| compound | space group | theory | result |
|---|---|---|---|
| Ca2NiRh3Sn4 | P-4m2, No. 115 | r2SCAN | real part of the dielectric function at 633 nm -6.7; imaginary part of the dielectric function at 633 nm 11 |
| CoAl3 | P63/mmc | r2SCAN | ε″ (interband, 3 eV) 18; ε″ (interband, 5 eV) 17 |
| Ca2MnSe3 | Cmcm, No. 63 | r²SCAN+rVV10 shifted to the HSE06 gap | refractive index na at 589 nm 2.53; real part of the refractive index for E ∥ b at 589 nm 2.47; refractive index along the c axis at 589 nm 2.49 |
| GaAl(BO3)2 | R-3, No. 148 | r²SCAN with spin–orbit coupling | r2SCAN+SOC band gap 5.85 eV |